First-principles data

Calculations on copper indium telluride (CuInTe₂) (space group Pmn2₁, No. 31) with DFT (LDA) (remark: doubtful: it includes the strain energy of another functional's geometry) yield a relative energy vs. the I-42d polymorph of 48.62 meV per atom.